r²SCAN predicts that the 193Ir Mössbauer spectrum of Ba4Ti2IrO10 (space group Cmce) has an electric quadrupole splitting at the iridium nucleus of -4.90 mm/s, an electric field gradient V_zz at Ir of -29.3 ×10²¹ V/m² and an EFG asymmetry (Ir) of 0.73.